Calculated properties

Si at Ti's lattice site in an m-HfO2(010) stack between TiN(001) electrodes, excess O 3.7 nm⁻², in the electrode's outer plane at interface 1, at a site bonded to 5 N + 1 O, 9.4×10¹³ per cm²
functional: hybrid DFT (HSE06)
remark: one site in one model; only its sign was checked against measurements
shift of the electron barrier (positive if the effective work function rises): -0.07 eV